Simulation summary

Within r²SCAN+rVV10, the reaction H2O → OH* + H* (dissociative adsorption) on bare β-Ga2O3(010) (1.37 nm² cell) is found to have a length of the new H-O bond in the product of 1.02 Å and a length of the new O-Ga bond in the product of 1.84 Å.